First-principles data

Compound, Space group, Theory, Result
SrCdGeSe4, Ama2, r2SCAN+rVV10, electron m* (∥ a) 0.42 m_0; electron effective mass along c 0.45 m_0; me* along b 0.56 m_0
KYZnTe3, Cmcm, r2SCAN+rVV10, electron m* (∥ a) 0.24 m_0; electron effective mass along c 1.2 m_0; me* along b 1.5 m_0
ZnCr2VO6, P1, r2SCAN+U, electron effective mass along a direction 13° from [111] 2.7 m_0; electron effective mass at 15° from the b axis 7.9 m_0; electron effective mass along a direction 22° from [11−1] 22 m_0
Tl4Ca3F10, I4/mmm, DFT-r2SCAN, me* in the ab plane 0.50 m_0; electron effective mass along c 5.7 m_0
K4La3BiS8, R-3m, r2SCAN+rVV10, me* in the ab plane 0.88 m_0; electron effective mass along c 0.79 m_0
NaBi2ScO6, R3, DFT-r2SCAN, me* in the ab plane 0.60 m_0; electron effective mass along c 0.46 m_0
BaPbHgO2I2, Cm, r2SCAN+rVV10, conduction-band effective mass at 8° from the normal to the (001) plane 0.67 m_0; me* along b 0.73 m_0; effective electron mass at 8° to the a direction 1.3 m_0
Bi4CoFe3O12, P1, r2SCAN+U, me* along b 7.1 m_0; electron effective mass along a direction 2° from [1−11] 22 m_0
Ag2UO2F4, C2/m, DFT-r2SCAN, electron effective mass along c 11 m_0
Pr3GeO5(PO4), P21/c, DFT-r2SCAN, electron effective mass along a direction 15° from [101] 0.85 m_0; me* along b 0.96 m_0; electron effective mass along a direction 6° from [10−1] 1.3 m_0
BiRhF6, R-3, DFT-r2SCAN, me* in the ab plane 1.1 m_0; electron effective mass along c 1.2 m_0
Cs3Ba(AsO4)2, C2/m, DFT-r2SCAN, electron effective mass along a direction 3° from [101] 1.6 m_0; me* along b 34 m_0; electron effective mass along a direction 20° from [10−1] 36 m_0
Ba2HIO6, Cm, DFT-r2SCAN, me* along b 0.62 m_0; conduction-band effective mass at 23° from the normal to the (001) plane 0.63 m_0; electron effective mass along a direction 3° from [10−1] 0.67 m_0
Mg6NiMnO8, P4/mmm, r2SCAN+U, me* in the ab plane 2.1 m_0
C10H16MnO9S, P21, r2SCAN+rVV10, electron m* (∥ a) 3.4 m_0; me* along b 4.6 m_0
LiGdTe2, R-3m, r2SCAN+rVV10, me* in the ab plane 0.41 m_0; electron effective mass along c 0.52 m_0
GdFeO4, I4_1/amd, r2SCAN+U, me* in the ab plane 1.5 m_0; electron effective mass along c 1.8 m_0
KScSn2Br8, P2/m, r2SCAN+rVV10, electron effective mass along a direction 5° from [101] 0.61 m_0; electron effective mass along a direction 2° from [10−1] 1.0 m_0; me* along b 3.0 m_0
CsAg2VO4, I-42m, DFT-r2SCAN, me* in the ab plane 0.94 m_0; electron effective mass along c 0.82 m_0
C13H7Cl2FO2, P2_1, r2SCAN+rVV10, me* along b 2.2 m_0; effective electron mass at 7° to the a direction 13 m_0
Sn3O4, P21/c, r2SCAN+rVV10, electron effective mass along c 0.29 m_0; electron effective mass perpendicular to the bc plane 1.1 m_0; me* along b 1.1 m_0
YAlSe3, Cmc2_1, r2SCAN+rVV10, electron m* (∥ a) 0.27 m_0; electron effective mass along c 1.6 m_0; me* along b 5.1 m_0
CsKPbBr4, I4mm, r2SCAN+rVV10, me* in the ab plane 0.25 m_0; electron effective mass along c 6.3 m_0
BaCuScTeS2, Cmcm, r2SCAN+rVV10, electron m* (∥ a) 0.41 m_0; electron effective mass along c 1.3 m_0; me* along b 2.6 m_0
KSmMgCl6, P-31c, r2SCAN+rVV10, me* in the ab plane 2.1 m_0; electron effective mass along c 7.9 m_0
RbLuS2, R-3m, r2SCAN+rVV10, me* in the ab plane 0.45 m_0; electron effective mass along c 0.64 m_0
C8H16Cl2N4O2, P21, r2SCAN+rVV10, electron m* (∥ a) 2.0 m_0; me* along b 2.9 m_0
RbSeS4, P-1, r2SCAN+rVV10, effective electron mass at 4° to the a direction 0.43 m_0; electron effective mass at 6° from the b axis 4.4 m_0; conduction-band effective mass at 4° from the normal to the (001) plane 15 m_0
RbKSnCl4, I4mm, r2SCAN+rVV10, me* in the ab plane 0.25 m_0; electron effective mass along c 9.0 m_0
FrAgAu2S2, C2/m, r2SCAN+rVV10, me* along b 0.25 m_0; electron effective mass along a direction 27° from [101] 0.28 m_0; electron effective mass along a direction 9° from [10−1] 1.1 m_0
PbAcO2Br, I4mm, r2SCAN+rVV10, me* in the ab plane 0.31 m_0; electron effective mass along c 3.0 m_0
RbCuCdO2, P2/c, DFT-r2SCAN, effective electron mass at 2° to the a direction 0.71 m_0; conduction-band effective mass at 2° from the normal to the (001) plane 0.79 m_0; me* along b 1.7 m_0